{"formula": "BaOPdS2", "sg": "Cmcm", "xc": "MACE-MPA-0 (machine-learned potential)", "energy of formation [eV per atom]": -1.14}
{"formula": "CuPt4U", "sg": "F-43m", "xc": "PBEsol", "density [g/cm³]": 17.92, "mean distance to the nearest neighbour [Å]": 2.748, "lattice constant a [Å]": 7.375, "mean distance from the Cu site to its 16 nearest neighbours [Å]": 3.090}
{"formula": "Sb2GaP2As", "sg": "I4mm", "xc": "HSE06", "density of states within about 0.2 eV of the Fermi level [states/eV per atom]": 0.215}
{"formula": "CuNb", "sg": "P4/mmm", "xc": "LAK", "density of states within about 0.2 eV of the Fermi level [states/eV per atom]": 0.894, "mean Fermi velocity [10⁵ m/s]": 4.831}
{"formula": "Bi2S4Sr3Te2", "sg": "R-3m", "xc": "r²SCAN+D4", "hole mass (harmonic mean over directions) [m_e]": 1.002}
{"formula": "Ag2Sb4Sr3Zn2", "sg": "P-3m1", "xc": "optPBE-vdW", "density of states within about 0.4 eV of the Fermi level [states/eV per atom]": 0.100}
{"formula": "ordered MgTe0.75S0.25", "sg": "Amm2", "xc": "r2SCAN", "volume [Å³ per atom]": 31.8}
{"formula": "Cl6MgSn", "sg": "P312", "xc": "HSE06", "elastic constant C33 [GPa]": 66.47, "elastic constant C44 [GPa]": 18.70, "Poisson's ratio (Hill average)": 0.263, "longitudinal speed of sound in a polycrystal [km/s]": 4.308, "transverse speed of sound in a polycrystal [km/s]": 2.444, "elastic Debye temperature [K]": 282.3}
{"formula": "Ru6Ti5", "sg": "Immm", "case": "-2% biaxial strain in the (100) plane", "xc": "r2SCAN", "volume [Å³ per atom]": 14.8}
{"formula": "MnS4SiTl2", "sg": "I-42m", "xc": "PBEsol", "mean electron mass [electron masses]": 0.31}
{"formula": "SSn", "sg": "P4/nmm", "case": "started as Cmce", "xc": "LDA", "remark": "doubtful: it includes the strain energy of another functional's geometry", "energy of formation [eV per atom]": -0.41, "observed": "SSn (Pnma): formation enthalpy -100 kJ/mol (298 K)"}
{"formula": "TaPt6Ga", "sg": "Cmmm", "xc": "MACE-MPA-0 (machine-learned potential)", "energy of formation [eV per atom]": -0.60}
{"formula": "HLa2LiO3", "sg": "Immm", "xc": "HSE06", "longest distance from H to its first shell of neighbours [Å]": 1.778}
{"formula": "FeMn3Pd4", "sg": "P4/mmm", "xc": "PBEsol", "remark": "not the ground state", "shear modulus (Hill average) [GPa]": 64.45, "Young's modulus (Hill average) [GPa]": 170.9, "elastic constant C11 [GPa]": 249.9, "elastic constant C12 [GPa]": 78.51, "elastic constant C13 [GPa]": 152.1, "elastic constant C33 [GPa]": 215.8}
{"formula": "Cs2KRbSe6", "sg": "Cm", "xc": "LDA", "calculated band gap [eV]": 0.69}
{"formula": "Ca2P3Pt7Zr", "sg": "I-4m2", "xc": "SG4", "density of states within about 0.4 eV of the Fermi level [states/eV per atom]": 0.348}
{"formula": "Ge6S3Se2Te", "sg": "Cm", "xc": "PBEsol", "volume [Å³ per atom]": 21.5}
{"formula": "Br3CsYb", "sg": "Pm-3m", "xc": "r2SCAN", "shear modulus (Hill average) [GPa]": 14.79, "Young's modulus (Hill average) [GPa]": 37.23, "elastic constant C11 [GPa]": 58.03, "elastic constant C12 [GPa]": 9.62, "elastic constant C44 [GPa]": 10.51, "Poisson's ratio (Hill average)": 0.259}
{"formula": "HfPtSnS6", "sg": "Cm", "xc": "rev-vdW-DF2", "hole mass (harmonic mean over directions) [m_e]": 0.741}
{"formula": "La3FeAl2O9", "sg": "Cmmm", "case": "+1.6% uniaxial strain along [010], other dimensions held", "xc": "PBEsol", "remark": "doubtful", "energy relative to the unstrained cell [meV/atom]": 3.109, "uniaxial stress, positive in tension [GPa]": 5.689}
{"formula": "NiAs-type BaO", "case": "at 12 GPa", "xc": "r2SCAN", "calculated band gap [eV]": 2.80, "observed": "BaO (Fm-3m) at ambient pressure: band gap 4.2 eV (single crystal)"}
{"formula": "As2Ba2Ca2O", "sg": "I4/mmm", "xc": "r2SCAN", "mean electron mass [electron masses]": 0.24}
{"formula": "Br6GePb2", "sg": "R-3m", "xc": "r²SCAN+rVV10", "remark": "without LO-TO splitting", "top optical phonon [cm⁻¹]": 180}
{"formula": "ordered GaAs0.2Sb0.8", "sg": "I-4", "case": "on the lattice of In5AsSb4", "xc": "SevenNet-0+D3(BJ) (machine-learned potential)", "shear modulus (Hill average) [GPa]": 14.10, "Young's modulus (Hill average) [GPa]": 31.12, "elastic constant C11 [GPa]": 30.74, "elastic constant C12 [GPa]": 3.49, "elastic constant C13 [GPa]": 4.71, "elastic constant C33 [GPa]": 30.42}